According to r2SCAN on HSE06 geometries, oxygen incorporated on the nitrogen sublattice next to sulfur incorporated on the nitrogen sublattice in 2H-aluminum nitride (charge +1, spin 1/2, about C1 symmetry, nucleus: N with 4 Al at 1.86 to 1.90 Å, 1.86 Å from the atom with the most spin) (remark: this charge is never the stable one; in a test radical the isotropic part was over 25% off the all-electron value) has an isotropic ¹⁴N hyperfine coupling a of 29.4 MHz and an axial ¹⁴N hyperfine coupling b (A∥ = a + 2b) of 2.49 MHz.
According to r2SCAN on HSE06 geometries, Ca on Ga's site next to Mg on Ga's site in wurtzite GaN [P63mc] (charge 0, spin 1, about C1 symmetry, nucleus: N with 2 Ga at 1.93 Å, 1 Mg at 2.09 Å and 1 Ca at 2.23 Å, with the most spin) (remark: in a test radical the isotropic part was over 25% off the all-electron value) has an isotropic ¹⁴N hyperfine coupling a of 22.3 MHz and an axial ¹⁴N hyperfine coupling b (A∥ = a + 2b) of 17.1 MHz.